Au₂InSn, slab model of the (112̄0) surface, about 8 Å thick (on the ordered crystal's own axes), with Ag for the outermost In by LDA -> work function 4.7 eV
Rb₂ReI₆ (space group Fm3̄m), (111) slab, 19.4 Å film by PBEsol (remark: not the ground state) -> largest spin moment on one atom 2.117 μB
CsCaSbCl₆ (space group P312) by PBEsol -> elastic constant C33 12.45 GPa, elastic constant C44 5.62 GPa, Poisson's ratio (Hill average) 0.348, longitudinal speed of sound in a polycrystal 2.679 km/s, transverse speed of sound in a polycrystal 1.292 km/s, elastic Debye temperature 131.2 K
RhNiP (space group P4/nmm), (100) surface, 5.2 Å film by PBEsol -> density of states within about 0.2 eV of the Fermi level 0.566 states/eV per atom
InAl₆Sb₇ (space group R3m), neutral Al vacancy defect (site 6 of 6), 42-atom cell by DD-PBE0 -> calculated gap between filled and empty levels 0.000 eV
Nb2MoNi (space group P4/mmm), (110) surface, 4.5 Å film by PBEsol -> density of states within about 0.2 eV of the Fermi level 0.864 states/eV per atom
Ba₂PtCuSb₂ (space group P6̄m2), Sn on the Sb site (next to 3 Pt), 1 in 8 by HSE06 -> substitution energy 1.0 eV
Cd6HgSeTe6 (space group R3m), Sb substituting for Te (site 4 of 6), 1 in 18 by AM05 (remark: doubtful: it includes the strain energy of another functional's geometry) -> substitution energy 1.1 eV
Sc₂S₃ (space group Fddd) by r2SCAN+rVV10 -> volume 21 Å³/atom
NiAu₄Ag (space group P4/mmm), neutral Au vacancy defect (next to 4 Ag and 8 Au), 24-atom cell by r²SCAN -> mean outward shift of the defect site's first shell of neighbours -0.031 Å, largest shift of a host atom 0.051 Å
Ga4BNP4 (space group R3m), Pb substituting for Ga (site 4 of 4), 1 in 12 by r2SCAN+rVV10 (remark: doubtful: the moment doesn't fit the electron count, so bands are partly filled on this k-mesh) -> net spin moment of the cell 0.750 μB, largest spin moment on one atom 0.152 μB
CaPd12Sn3 (space group P4/mmm), Pb substituting for Sn (site 2 of 2), 1 in 6 by r²SCAN -> lattice constant a 4.040 Å, lattice constant c 16.09 Å, mean distance from the doped site to its 12 nearest neighbours 2.858 Å, change in volume per atom 0.662 %